hexagonal lanthana in P-3m1, Sr–H complex (Sr_La–H_i), charge 0, atom: Sr with 7 O at 2.35 to 2.97 Å and 1 H at 2.36 Å, part of the defect by HSE06 ΔSCF on r2SCAN geometries (remark: such values missed their lab check, which had only other elements) => Sr 3d XPS chemical shift vs. Sr on the La site (q = -1) 0.12 eV